Computed values

1. Mo1 O3 (#198), face: (1 1 0): r2SCAN surface energy of the lowest termination of (110) 0.30 J/m²
2. Bi3 Ga5 O12 (#230), face: (1 1 0): r2SCAN surface energy of the lowest termination of (110) 0.54 J/m²
3. Si3N4 (R-3), face: (1 1 0): r2SCAN surface energy of the lowest termination of (110) 0.80 J/m²
4. Ba4 O19 Sb6 (#197), face: (1 1 0): r2SCAN surface energy of the lowest termination of (110) 0.90 J/m²
5. Si1 Tc2 W7 (#123), face: (1 1 0), element: Si: r2SCAN surface energy of the lowest termination of (110) 3.06 J/m², work function of the lowest termination of (110) 4.80 eV, share of Si in (110) as seen from above 10 %